First-principles data

| formula | space group | system | theory | remark | result |
|---|---|---|---|---|---|
| hexagonal Hf4GeC2S | P-6m2 | neutral hafnium self-interstitial (Hf(i)), 32-atom host supercell | r2SCAN+D3(BJ)-ATM | - | density of states within about 0.4 eV of the Fermi level 0.331 states/eV per atom |
| monoclinic AgVF6 | C2/m | - | HSEsol+SOC | doubtful | mean electron mass 3.65 m_e |